{"formula": "amorphous oxide with a metal composition of In:Ga:Zn = 1:2:1", "case": "O atom (neighbours Ga at 1.84 Å (which has 4 O), Ga at 1.85 Å (4 O), Zn at 1.99 Å (4 O)), sample 1, generated by quenching, no defect introduced, smeared by 1 eV, energy axis anchored to the peak position measured for ZnO", "xc": "r²SCAN with a full core hole", "remark": "such values missed their lab check; a learned potential made the glass", "onset of the O K-edge absorption (where the cross-section reaches 0.25 Mb) [eV]": 532.98, "centroid of the O K-edge absorption (over 528 to 548 eV) [eV]": 538.64, "peak energy of the O K-edge absorption (1st of 4 peaks) [eV]": 534.7, "peak energy of the O K-edge absorption (2nd of 4 peaks) [eV]": 536.9, "peak energy of the O K-edge absorption (3rd of 4 peaks) [eV]": 542.2, "peak energy of the O K-edge absorption (4th of 4 peaks) [eV]": 544.8}
{"formula": "amorphous oxide with a metal composition of In:Ga:Zn = 1:1:2", "case": "O atom (neighbours Zn at 1.91 Å (which has 4 O), Zn at 1.93 Å (4 O), In at 2.09 Å (6 O)), sample 3, generated by quenching, no defect introduced, smeared by 1 eV, energy axis anchored to the peak position measured for ZnO", "xc": "r²SCAN with a full core hole", "remark": "such values missed their lab check; a learned potential made the glass", "onset of the O K-edge absorption (where the cross-section reaches 0.25 Mb) [eV]": 531.88, "centroid of the O K-edge absorption (over 528 to 548 eV) [eV]": 538.12, "peak energy of the O K-edge absorption (1st of 2 peaks) [eV]": 534.4, "peak energy of the O K-edge absorption (2nd of 2 peaks) [eV]": 537.3}
{"formula": "amorphous oxide with a metal composition of In:Ga:Zn = 1:3:2", "case": "O atom (neighbours Ga at 1.88 Å (which has 4 O), Ga at 1.91 Å (4 O), Zn at 2.00 Å (5 O), In at 2.30 Å (5 O)), sample 3, generated by quenching, no defect introduced, smeared by 1 eV, energy axis anchored to the peak position measured for ZnO", "xc": "r²SCAN with a full core hole", "remark": "such values missed their lab check; a learned potential made the glass", "onset of the O K-edge absorption (where the cross-section reaches 0.25 Mb) [eV]": 532.93, "centroid of the O K-edge absorption (over 528 to 548 eV) [eV]": 538.81, "peak energy of the O K-edge absorption (1st of 3 peaks) [eV]": 534.8, "peak energy of the O K-edge absorption (2nd of 3 peaks) [eV]": 537.3, "peak energy of the O K-edge absorption (3rd of 3 peaks) [eV]": 546.8}
{"formula": "amorphous In-Ga-Zn oxide (In:Ga:Zn = 2:1:2)", "case": "O atom (neighbours Zn at 1.93 Å (which has 4 O), In at 2.07 Å (4 O), Zn at 2.14 Å (5 O), In at 2.55 Å (5 O)), defect-free, quenched sample 1, rearranged to a lower form, 1 eV broadening, energy scale calibrated to ZnO's measured peak", "xc": "r²SCAN with half a core hole", "remark": "such values missed their lab check; a learned potential made the glass", "onset of the O K-edge absorption (where the cross-section reaches 0.25 Mb) [eV]": 531.21, "centroid of the O K-edge absorption (over 528 to 548 eV) [eV]": 538.11, "peak energy of the O K-edge absorption (1st of 4 peaks) [eV]": 533.0, "peak energy of the O K-edge absorption (2nd of 4 peaks) [eV]": 535.4, "peak energy of the O K-edge absorption (3rd of 4 peaks) [eV]": 537.2, "peak energy of the O K-edge absorption (4th of 4 peaks) [eV]": 542.8}
{"formula": "amorphous In-Ga-Zn oxide (In:Ga:Zn = 3:1:1)", "case": "O atom (neighbours In at 2.06 Å (which has 7 O), In at 2.09 Å (6 O), In at 2.15 Å (5 O)), defect-free, quenched sample 1, 1 eV broadening, energy scale calibrated to ZnO's measured peak", "xc": "r²SCAN with half a core hole", "remark": "such values missed their lab check; a learned potential made the glass", "onset of the O K-edge absorption (where the cross-section reaches 0.25 Mb) [eV]": 530.83, "centroid of the O K-edge absorption (over 528 to 548 eV) [eV]": 538.39, "peak energy of the O K-edge absorption (1st of 4 peaks) [eV]": 533.0, "peak energy of the O K-edge absorption (2nd of 4 peaks) [eV]": 537.8, "peak energy of the O K-edge absorption (3rd of 4 peaks) [eV]": 540.7, "peak energy of the O K-edge absorption (4th of 4 peaks) [eV]": 547.1}
{"formula": "amorphous In2O3", "case": "O atom (neighbours In at 2.08 Å (which has 6 O), In at 2.13 Å (6 O), In at 2.27 Å (5 O), In at 2.29 Å (6 O)), defect-free, quenched sample 4, 1 eV broadening, energy scale calibrated to ZnO's measured peak", "xc": "r²SCAN with half a core hole", "remark": "such values missed their lab check; a learned potential made the glass", "onset of the O K-edge absorption (where the cross-section reaches 0.25 Mb) [eV]": 531.65, "centroid of the O K-edge absorption (over 528 to 548 eV) [eV]": 538.10, "peak energy of the O K-edge absorption (1st of 2 peaks) [eV]": 533.8, "peak energy of the O K-edge absorption (2nd of 2 peaks) [eV]": 538.1}
{"formula": "amorphous InGaZnO4", "case": "O atom (neighbours Ga at 1.79 Å (which has 4 O), In at 2.02 Å (5 O)), defect-free, quenched sample 8, 1 eV broadening, energy scale calibrated to ZnO's measured peak", "xc": "r²SCAN with half a core hole", "remark": "such values missed their lab check; a learned potential made the glass", "onset of the O K-edge absorption (where the cross-section reaches 0.25 Mb) [eV]": 531.12, "centroid of the O K-edge absorption (over 528 to 548 eV) [eV]": 538.40, "peak energy of the O K-edge absorption (1st of 2 peaks) [eV]": 536.0, "peak energy of the O K-edge absorption (2nd of 2 peaks) [eV]": 545.4}
{"formula": "amorphous oxide with a metal composition of In:Ga:Zn = 5:1:3", "case": "O atom (neighbours Zn at 2.01 Å (which has 4 O), In at 2.17 Å (6 O), Zn at 2.34 Å (5 O), In at 2.43 Å (6 O), In at 2.48 Å (6 O)), quenched sample #2, defects: none, rearranged to lower energy, broadening: 1 eV, energy calibration: measured ZnO peak", "xc": "r²SCAN with a full core hole", "remark": "such values missed their lab check; a learned potential made the glass", "onset of the O K-edge absorption (where the cross-section reaches 0.25 Mb) [eV]": 531.34, "centroid of the O K-edge absorption (over 528 to 548 eV) [eV]": 537.97, "peak energy of the O K-edge absorption (1st of 3 peaks) [eV]": 533.1, "peak energy of the O K-edge absorption (2nd of 3 peaks) [eV]": 537.4, "peak energy of the O K-edge absorption (3rd of 3 peaks) [eV]": 543.8}
{"formula": "amorphous oxide with a metal composition of In:Ga:Zn = 10:1:1", "case": "O atom (neighbours In at 2.13 Å (which has 5 O), In at 2.14 Å (5 O), In at 2.16 Å (5 O), In at 2.22 Å (6 O)), quenched sample #3, defects: none, rearranged to lower energy, broadening: 1 eV, energy calibration: measured ZnO peak", "xc": "LAK with a full core hole on r²SCAN geometries", "remark": "such values missed their lab check; a learned potential made the glass", "onset of the O K-edge absorption (where the cross-section reaches 0.25 Mb) [eV]": 531.47, "centroid of the O K-edge absorption (over 528 to 548 eV) [eV]": 538.70, "peak energy of the O K-edge absorption (1st of 4 peaks) [eV]": 533.3, "peak energy of the O K-edge absorption (2nd of 4 peaks) [eV]": 536.0, "peak energy of the O K-edge absorption (3rd of 4 peaks) [eV]": 540.2, "peak energy of the O K-edge absorption (4th of 4 peaks) [eV]": 545.8}
{"formula": "amorphous oxide with a metal composition of In:Ga:Zn = 4:2:3", "case": "O atom (neighbours Zn at 1.89 Å (which has 4 O), Zn at 2.02 Å (4 O), In at 2.04 Å (5 O), Zn at 2.14 Å (4 O)), sample 4, generated by quenching, no defect introduced, smeared by 1 eV, energy axis anchored to the peak position measured for ZnO", "xc": "r²SCAN with a full core hole", "remark": "such values missed their lab check; a learned potential made the glass", "onset of the O K-edge absorption (where the cross-section reaches 0.25 Mb) [eV]": 531.71, "centroid of the O K-edge absorption (over 528 to 548 eV) [eV]": 538.75, "peak energy of the O K-edge absorption (1st of 3 peaks) [eV]": 533.9, "peak energy of the O K-edge absorption (2nd of 3 peaks) [eV]": 535.3, "peak energy of the O K-edge absorption (3rd of 3 peaks) [eV]": 543.7}
{"formula": "amorphous oxide with a metal composition of In:Ga:Zn = 4:1:1", "case": "O atom (neighbours Ga at 1.87 Å (which has 5 O), In at 2.10 Å (6 O), In at 2.10 Å (5 O); 2.39 Å from the defect) at an O vacancy (charge +2; the missing O was bonded to 3 In and 1 Zn; nearest metals In at 2.4 Å, In at 2.4 Å, In at 2.5 Å, Zn at 2.5 Å and Zn at 3.2 Å), 1 eV line broadening, absolute energy scale set by the measured peak of ZnO", "xc": "r²SCAN with half a core hole", "remark": "such values missed their lab check; a learned potential made the glass", "onset of the O K-edge absorption (where the cross-section reaches 0.25 Mb) [eV]": 531.95, "centroid of the O K-edge absorption (over 528 to 548 eV) [eV]": 538.89, "peak energy of the O K-edge absorption (1st of 4 peaks) [eV]": 534.3, "peak energy of the O K-edge absorption (2nd of 4 peaks) [eV]": 536.3, "peak energy of the O K-edge absorption (3rd of 4 peaks) [eV]": 539.1, "peak energy of the O K-edge absorption (4th of 4 peaks) [eV]": 546.3}
{"formula": "amorphous In-Ga mixed oxide with a molar In-to-Ga ratio of 3:1", "case": "O atom (neighbours Ga at 1.84 Å (which has 4 O), In at 2.08 Å (5 O), In at 2.13 Å (5 O); 2.16 Å from the defect) at an O vacancy (charge +2; the missing O was bonded to 4 In; nearest metals In at 2.3 Å, In at 2.3 Å, In at 2.5 Å, In at 3.0 Å and In at 3.2 Å), 1 eV line broadening, absolute energy scale set by the measured peak of ZnO", "xc": "r²SCAN with half a core hole", "remark": "such values missed their lab check; a learned potential made the glass; includes a lasting rearrangement of the glass", "onset of the O K-edge absorption (where the cross-section reaches 0.25 Mb) [eV]": 531.78, "centroid of the O K-edge absorption (over 528 to 548 eV) [eV]": 538.48, "peak energy of the O K-edge absorption (1st of 2 peaks) [eV]": 536.4, "peak energy of the O K-edge absorption (2nd of 2 peaks) [eV]": 543.1}
{"formula": "amorphous In-Zn mixed oxide with a molar In-to-Zn ratio of 1:3", "case": "O atom (of a hydroxyl; neighbours Zn at 1.97 Å (which has 4 O), Zn at 2.07 Å (4 O), Zn at 2.15 Å (4 O); H at 1.006 Å; 1.01 Å from the defect) at interstitial H (charge +1; as a hydroxyl; nearest metals Zn at 2.4 Å, Zn at 2.5 Å, Zn at 2.6 Å, In at 2.7 Å and Zn at 2.8 Å), 1 eV line broadening, absolute energy scale set by the measured peak of ZnO", "xc": "r²SCAN with a full core hole", "remark": "such values missed their lab check; a learned potential made the glass; includes a lasting rearrangement of the glass", "onset of the O K-edge absorption (where the cross-section reaches 0.25 Mb) [eV]": 533.49, "centroid of the O K-edge absorption (over 528 to 548 eV) [eV]": 539.38, "peak energy of the O K-edge absorption (the only peak) [eV]": 539.4}
{"formula": "glassy Ga2O3", "case": "O atom (of a hydroxyl; neighbours Ga at 2.00 Å (which has 6 O), Ga at 2.00 Å (5 O), Ga at 2.32 Å (5 O); H at 1.006 Å; 1.01 Å from the defect) at interstitial H (charge +1; as a hydroxyl; nearest metals Ga at 2.4 Å, Ga at 2.5 Å, Ga at 2.6 Å, Ga at 2.6 Å and Ga at 2.7 Å), 1 eV line broadening, absolute energy scale set by the measured peak of ZnO", "xc": "LAK with a full core hole on r²SCAN geometries", "remark": "such values missed their lab check; a learned potential made the glass", "onset of the O K-edge absorption (where the cross-section reaches 0.25 Mb) [eV]": 534.00, "centroid of the O K-edge absorption (over 528 to 548 eV) [eV]": 539.88, "peak energy of the O K-edge absorption (1st of 2 peaks) [eV]": 535.3, "peak energy of the O K-edge absorption (2nd of 2 peaks) [eV]": 539.0}
{"formula": "amorphous In-Ga mixed oxide with a molar In-to-Ga ratio of 1:1", "case": "O atom (neighbours In at 2.16 Å (which has 6 O), In at 2.16 Å (6 O), In at 2.22 Å (5 O), In at 2.32 Å (4 O); 3.7 Å from the defect) at an O vacancy (charge 0; the missing O was bonded to 4 In; nearest metals In at 1.7 Å, In at 2.1 Å, In at 2.5 Å, In at 2.6 Å and Ga at 3.8 Å), 1 eV line broadening, absolute energy scale set by the measured peak of ZnO", "xc": "r²SCAN with half a core hole", "remark": "such values missed their lab check; a learned potential made the glass; includes a lasting rearrangement of the glass", "onset of the O K-edge absorption (where the cross-section reaches 0.25 Mb) [eV]": 531.19, "centroid of the O K-edge absorption (over 528 to 548 eV) [eV]": 538.40, "peak energy of the O K-edge absorption (1st of 3 peaks) [eV]": 533.3, "peak energy of the O K-edge absorption (2nd of 3 peaks) [eV]": 536.0, "peak energy of the O K-edge absorption (3rd of 3 peaks) [eV]": 540.8}
{"formula": "amorphous oxide with a metal composition of In:Ga:Zn = 2:1:1", "case": "O atom (neighbours Ga at 1.90 Å (which has 6 O), Zn at 2.02 Å (4 O), In at 2.12 Å (5 O), In at 2.29 Å (6 O)), sample 3, generated by quenching, no defect introduced, smeared by 1 eV, energy axis anchored to the peak position measured for ZnO", "xc": "r²SCAN with a full core hole", "remark": "such values missed their lab check; a learned potential made the glass", "onset of the O K-edge absorption (where the cross-section reaches 0.25 Mb) [eV]": 531.81, "centroid of the O K-edge absorption (over 528 to 548 eV) [eV]": 538.75, "peak energy of the O K-edge absorption (1st of 2 peaks) [eV]": 535.0, "peak energy of the O K-edge absorption (2nd of 2 peaks) [eV]": 539.2}
{"formula": "amorphous In-Ga-Zn oxide (In:Ga:Zn = 1:1:4)", "case": "O atom (of a hydroxyl; neighbours Ga at 1.94 Å (which has 5 O), Zn at 2.03 Å (4 O); H at 0.968 Å; 0.97 Å from the defect) at interstitial H (charge +1; as a hydroxyl; nearest metals Ga at 2.5 Å, Zn at 2.5 Å, Zn at 2.6 Å, Zn at 2.7 Å and In at 2.8 Å), 1 eV broadening, energy scale calibrated to ZnO's measured peak", "xc": "r²SCAN with a full core hole", "remark": "such values missed their lab check; a learned potential made the glass", "onset of the O K-edge absorption (where the cross-section reaches 0.25 Mb) [eV]": 533.34, "centroid of the O K-edge absorption (over 528 to 548 eV) [eV]": 539.60, "peak energy of the O K-edge absorption (1st of 4 peaks) [eV]": 536.6, "peak energy of the O K-edge absorption (2nd of 4 peaks) [eV]": 538.4, "peak energy of the O K-edge absorption (3rd of 4 peaks) [eV]": 542.0, "peak energy of the O K-edge absorption (4th of 4 peaks) [eV]": 544.1}
{"formula": "amorphous oxide with a metal composition of In:Ga:Zn = 1:3:6", "case": "mean spectrum of 8 random O atoms, sample 1, generated by quenching, no defect introduced, smeared by 1 eV, energy axis anchored to the peak position measured for ZnO", "xc": "r²SCAN with a full core hole", "remark": "such values missed their lab check; a learned potential made the glass", "onset of the O K-edge absorption (where the cross-section reaches 0.25 Mb) [eV]": 532.06, "centroid of the O K-edge absorption (over 528 to 548 eV) [eV]": 538.59, "peak energy of the O K-edge absorption (1st of 2 peaks) [eV]": 535.0, "peak energy of the O K-edge absorption (2nd of 2 peaks) [eV]": 537.2}
{"formula": "amorphous oxide with a metal composition of In:Ga:Zn = 2:2:1", "case": "O atom (neighbours In at 2.09 Å (which has 6 O), In at 2.14 Å (6 O), In at 2.15 Å (5 O), Zn at 2.15 Å (5 O)), sample 2, generated by quenching, no defect introduced, smeared by 1 eV, energy axis anchored to the peak position measured for ZnO", "xc": "LAK with a full core hole on r²SCAN geometries", "remark": "such values missed their lab check; a learned potential made the glass", "onset of the O K-edge absorption (where the cross-section reaches 0.25 Mb) [eV]": 531.81, "centroid of the O K-edge absorption (over 528 to 548 eV) [eV]": 538.22, "peak energy of the O K-edge absorption (1st of 2 peaks) [eV]": 533.5, "peak energy of the O K-edge absorption (2nd of 2 peaks) [eV]": 539.4}